Simulation summary

a (10-10)-oriented La3Pd6Zn2Al surface (space group P-3m1) (14.7 Å thick) was studied in DFT (r2SCAN), where its average distance from each atom to its closest neighbor equals 2.611 Å, its distance between the top and bottom atomic planes of the slab equals 13.41 Å and its shortest nearest-neighbor distance equals 2.393 Å.